Calculated properties

A (10-10) slab of trigonal CrTl2NaCl6 (P-3m1, no. 164) (6.0 Å thick film) was studied in r2SCAN, where its electron affinity equals 4.09 eV. Mn substituting for Cu (site 2 of 2) in Y2Cu2Te (P-6m2) (12.5% Mn) was studied in r2SCAN (remark: doubtful), where its net spin moment of the cell equals 3.896 μB. A neutral Ge antisite on the Ag site in tetragonal AgMg2BaGe (I4mm, no. 107) (25-atom supercell, referenced to the pure elements) was studied in r2SCAN, where its formation energy equals -0.81 eV. trigonal ordered Sr0.25Ca0.75Zn2 (P3m1, no. 156) was studied in LDA, where its density of states within about 0.4 eV of the Fermi level equals 0.478 states/eV per atom.